Formula & Space group & Functional & Remark & Result \\
\hline
ordered CuIn0.5Al0.5Se2 & I-4 & Boltzmann equation in r2SCAN & - & ratio of the best direction's lattice thermal conductivity to the worst's at 300 K by the Boltzmann equation in r2SCAN 1.04; lattice thermal conductivity in its worst direction at 300 K by the Boltzmann equation in r2SCAN 5.07 W/(m K); mean width of the phonons, as a share of their frequency, in r2SCAN at 300 K 2.4 %; mean lattice thermal conductivity at 300 K by the Boltzmann equation in r2SCAN 5.14 W/(m K) \\
GdZnAsO & P4/nmm & Boltzmann equation in r2SCAN & without scattering by spins & ratio of the best direction's lattice thermal conductivity to the worst's at 300 K by the Boltzmann equation in r2SCAN 2.80; lattice thermal conductivity in its worst direction at 300 K by the Boltzmann equation in r2SCAN 2.76 W/(m K); mean lattice thermal conductivity at 300 K by the Boltzmann equation in r2SCAN 6.07 W/(m K) \\
Mg6SeS5 & C2/m & Boltzmann equation in r2SCAN & - & ratio of the best direction's lattice thermal conductivity to the worst's at 300 K by the Boltzmann equation in r2SCAN 1.10; lattice thermal conductivity in its worst direction at 300 K by the Boltzmann equation in r2SCAN 6.06 W/(m K); mean width of the phonons, as a share of their frequency, at 300 K by the Boltzmann equation in r2SCAN 1.74 %; mean lattice thermal conductivity at 300 K by the Boltzmann equation in r2SCAN 6.27 W/(m K); mean lattice thermal conductivity in r2SCAN at 300 K in grains of 20 nm 2.83 W/(m K) \\
Cu2HgSnTe3Se & Cm & Boltzmann equation in r2SCAN & without scattering by electrons & ratio of the best direction's lattice thermal conductivity to the worst's at 300 K by the Boltzmann equation in r2SCAN 1.34; lattice thermal conductivity in its worst direction at 300 K by the Boltzmann equation in r2SCAN 1.65 W/(m K); mean lattice thermal conductivity at 300 K by the Boltzmann equation in r2SCAN 2.02 W/(m K) \\
PdSi64 & P-43m & Boltzmann equation in r2SCAN & - & ratio of the best direction's lattice thermal conductivity to the worst's at 300 K by the Boltzmann equation in r2SCAN 1.00; lattice thermal conductivity in its worst direction at 300 K by the Boltzmann equation in r2SCAN 7.67 W/(m K); mean width of the phonons, as a share of their frequency, at 300 K by the Boltzmann equation in r2SCAN 1.84 %; mean lattice thermal conductivity in r2SCAN at 300 K 7.7 W/(m K) \\
HgCdTeSe & R3m & Boltzmann equation in r2SCAN+rVV10 & without scattering by electrons & ratio of the best direction's lattice thermal conductivity to the worst's at 300 K by the Boltzmann equation in r2SCAN 1.29; lattice thermal conductivity in its worst direction at 300 K by the Boltzmann equation in r2SCAN 0.73 W/(m K); mean lattice thermal conductivity in r2SCAN with dispersion forces at 300 K 0.868 W/(m K) \\
ordered In0.875Ga0.125P & F-43m & Boltzmann equation in r2SCAN+rVV10 & - & ratio of the best direction's lattice thermal conductivity to the worst's at 300 K by the Boltzmann equation in r2SCAN 1.00; lattice thermal conductivity in its worst direction at 300 K by the Boltzmann equation in r2SCAN 42.55 W/(m K); mean width of the phonons, as a share of their frequency, at 300 K by the Boltzmann equation in r2SCAN 0.28 %; mean lattice thermal conductivity at 300 K by the Boltzmann equation in r2SCAN 42.55 W/(m K) \\
ordered In0.875Al0.125P & F-43m & Boltzmann equation in r2SCAN & - & ratio of the best direction's lattice thermal conductivity to the worst's at 300 K by the Boltzmann equation in r2SCAN 1.00; lattice thermal conductivity in its worst direction at 300 K by the Boltzmann equation in r2SCAN 36.78 W/(m K); mean width of the phonons, as a share of their frequency, at 300 K by the Boltzmann equation in r2SCAN 0.40 %; mean lattice thermal conductivity in r2SCAN at 300 K 36.8 W/(m K) \\